Simulation summary

DFT-r2SCAN gives Hf₄AgIn₃ (space group I4/mmm, tetragonal) an average volume per atom of 20.7 Å³ per atom. WC gives PbP (space group R3̄m, rhombohedral) a density of states N(E) averaged over approximately EF ± 0.2 eV of 0.262 states/eV per atom and an average vF of 6.831 10⁵ m/s. DFT-PBEsol predicts that Sr₄In₆O₁₂S (space group I4̄3m, cubic) has an ε(0) of 8.2. DFT-r2SCAN predicts that ordered Cd₀.₇₅Hg₀.₂₅S₀.₇₅Se₀.₂₅ (space group P4/mmm, tetragonal) has an a-axis length of 5.560 Å, a c lattice constant of 5.508 Å, a density of 6.953 g/cm³ and a ⟨dNN⟩ of 2.754 Å. PBEsol+SOC gives ScMnPd₂ (space group P4/mmm, tetragonal) a density of states N(E) averaged over approximately EF ± 0.2 eV of 0.581 states/eV per atom, a maximum site-projected spin moment of 3.603 μB and a maximum magnitude of the site-projected orbital moment of 0.018 μB. DFT-r2SCAN gives Na2BeGeAs2 (space group P3m1) a strong-absorption onset (α = 10 μm⁻¹) of 2.042 eV, a reflectivity R(λ = 589 nm) of 35.43 %, a RI at 589 nm of 3.862, a RI at 193 nm of 1.536 and a k (193 nm) of 2.543. OFR2 predicts that ReTiSe₄ (space group Cmmm, orthorhombic) has a density of states N(E) averaged over approximately EF ± 0.2 eV of 0.793 states/eV per atom. DFT-HSE06 predicts that Cu₂MnSiS₃Se (space group Cm, monoclinic) (lattice parameters set to Cu₂CdSiS₃Se values) has a calculated Eg of 2.40 eV.